compound	space group	system	theory	remark	result
Ru5Ni6Co	No. 71	-	r²SCAN	-	theoretical band gap 0.00 eV
(1 1 0)-oriented TiRu5Al4 surface	No. 123	8.5 Å thick	HISS	doubtful: it includes the strain energy of another functional's geometry	surface energy 2.72 J/m²
(1 0 1)-oriented Ba5Mg4In4 surface	No. 12	14.1 Å thick	r2SCAN+SOC	-	work function 2.47 eV
Zr2WTiTe8	C2/m	-	MS-B86bl	-	theoretical band gap 0.00 eV
CoAl2	No. 123	zinc atom occupying an aluminum lattice site, 1 in every 16 substituted	LDA	doubtful: it includes the strain energy of another functional's geometry	substitution energy 0.39 eV
Ba5SbP2	No. 69	neutral phosphorus vacancy, 32-atom supercell	r²SCAN	-	mean outward shift of the defect site's first shell of neighbours 0.096 Å; largest shift of a host atom 0.153 Å
SrRhGe3	I4mm	(100) surface, 4.4 Å film	LDA	doubtful: it includes the strain energy of another functional's geometry	surface energy 1.12 J/m²
silver (Ag)	No. 225	platinum substitutional, 3.7% Pt doping	r²SCAN	doubtful	density of states within about 0.4 eV of the Fermi level 0.327 states/eV per atom
Li3BaNb4O12	No. 204	neutral carbon interstitial, 40-atom supercell, referenced to the pure elements	GGA-PBEsol	-	formation energy 4.61 eV
Hf3S4Te2	No. 156	zirconium atom occupying a hafnium lattice site (site 2 of 3), 1 in every 12 substituted	r2SCAN+D3(BJ)-ATM	-	substitution energy -0.04 eV
KTlCl2	No. 166	neutral hydrogen interstitial, 28-atom supercell	MS-PBEl	doubtful: differences from other cells or methods may come from unequal k-meshes, smearings or other settings	largest spin moment on one atom 0.336 μB
(0 0 1)-oriented Nb3Ga2C surface	No. 213	3.5 Å thick	r2SCAN+D3(BJ)	-	theoretical band gap 0.00 eV
(0 0 1)-oriented Ta2AlO6 surface	No. 136	13.4 Å thick	r²SCAN	-	theoretical band gap 0.00 eV
(10-10)-oriented CoPd surface	No. 164	6.8 Å thick	r²SCAN	-	mean distance to the nearest neighbour 2.458 Å; distance between the film's outermost nuclei 6.486 Å; shortest distance between two atoms 2.329 Å
(0 0 1)-oriented MnCoPt2Ni2 surface	No. 10	6.3 Å thick	HISS	doubtful: it includes the strain energy of another functional's geometry	surface energy 1.38 J/m²
LaLu2NiAl3Ge2	Amm2	-	PET-OMat-S (machine-learned potential)	-	formation energy -0.71 eV per atom